| formula | symmetry | system | functional | result |
|---|---|---|---|---|
| ZrGe₂O₆ | C2/c | (100)-oriented surface, outermost layer O, subsurface Ge, O and O | DFT-r2SCAN | outer atoms move out from slab middle (O) 0.00 Å |
| GdScO₃ | P6₃/mmc | (101̄1)-oriented surface, outermost layer a half-occupied layer of Gd, subsurface 2 O | DFT-r2SCAN | outer atoms move out from slab middle (Gd) -0.28 Å |
| YGe₂ | Cmcm | (111)-oriented surface, outermost layer a half-occupied layer of Ge, subsurface Ge | DFT-r2SCAN | outer atoms move out from slab middle (Ge) -0.94 Å |
| La₃CrWO₆S₃ | P6₃/m | (101̄0)-oriented surface, outermost layer a half-occupied layer of Cr, subsurface S | DFT-r2SCAN | outer atoms move out from slab middle (Cr) -0.23 Å |
| La₂Ga₂Te | R3̄m | (101̄1)-oriented surface, outermost layer La, subsurface Ga | r2SCAN+rVV10 | outer atoms move out from slab middle (La) -0.22 Å |
| NiAs-type NiBi | - | (202̄1)-oriented surface, outermost layer a half-occupied layer of Ni, subsurface Bi | DFT-r2SCAN | outer atoms move out from slab middle (Ni) -2.60 Å |
| Mn₅Co | Cmmm | (010)-oriented surface, outermost layer 2 Mn, subsurface MnCo | DFT-r2SCAN | outer atoms move out from slab middle (Mn) 0.01 Å |
| Y3Ni6Ga2 | Im-3m | (211) surface, ending in half a plane of Ga over Y | DFT-r2SCAN | outer atoms move out from slab middle (Ga) -0.15 Å |
| TaW | C2/m | (001) surface, ending in half a plane of Ta over Ta and W | DFT-r2SCAN | outer atoms move out from slab middle (Ta) -0.24 Å |
| Ba₃Al₄O₉ | P1̄ | (001)-oriented surface, outermost layer AlO, subsurface 2 O | DFT-r2SCAN | outer atoms move out from slab middle (O) -0.08 Å; outer atoms move out from slab middle (Al) -0.31 Å |
| CaLaCuSe2S | Cmcm | (130) surface, ending in Cu over CaS | DFT-r2SCAN | outer atoms move out from slab middle (Cu) -0.56 Å |
| Cu₂ZrTe₂S | C2/m | (401̄)-oriented surface, outermost layer Te, subsurface a half-occupied layer of Cu and Te | DFT-r2SCAN | outer atoms move out from slab middle (Te) 0.07 Å |
| Ba2Hf3O8 | C2/m | (31-1) surface, ending in O over O and Hf | DFT-r2SCAN | outer atoms move out from slab middle (O) -0.11 Å |
| Sc2PtZn | Fm-3m | (110) surface, ending in Sc2PtZn over Sc2PtZn | DFT-r2SCAN | outer atoms move out from slab middle (Sc) 0.07 Å; outer atoms move out from slab middle (Pt) -0.34 Å; outer atoms move out from slab middle (Zn) 0.00 Å |
| CdSiN₂ | I4̄2d | (102)-oriented surface, outermost layer N, subsurface Cd₂Si₂N₂ | DFT-r2SCAN | outer atoms move out from slab middle (N) 0.08 Å |
| corundum (Al₂O₃) | - | (0001)-oriented surface, outermost layer Al, subsurface 3 O | DFT-r2SCAN | outer atoms move out from slab middle (Al) -0.70 Å |